Simulation summary

Crystal	Symmetry	System	experimental value	Method	Remark	Resistivity at 300 K [μΩ cm]
TaW5Mo2	I4/mmm	-	-	r2SCAN	-	5
TaGeSi	Cmmm	-	TaGeSi (P6222): resistivity = 60 μΩ cm (298 K)	PBEsol	-	10
TiB3	C2/m	-	-	r2SCAN	-	12
HfPdCu4	F-43m	-	-	PBEsol	-	20
Y4Ga2Al	R-3m	on the lattice of Ca4Ga2Al	-	PBEsol	doubtful	204
AuPd3In2	Amm2	-	-	PBEsol	-	9
HfNiSi2	Pmn2_1	-	-	r2SCAN	-	41
Y2Pt2Cu	Immm	-	-	r2SCAN	-	27
NbTiSi4	Amm2	-	-	PBEsol	-	30
TiVAl2	P4/mmm	-	-	r2SCAN	-	18
Zr2NbVN4	P3m1	-	-	PBEsol	-	60
Ba2Sr2Pd	P4/mmm	-	-	PBEsol	-	37
BaAgSiGe2	I4mm	-	-	r2SCAN	-	20
Sc2AsO	R-3m	-	-	r2SCAN	-	91
ordered Ti0.5Hf0.5C	R-3m	-	-	PBEsol	-	14
MoCuNi2	I4/mmm	-	-	PBEsol	-	43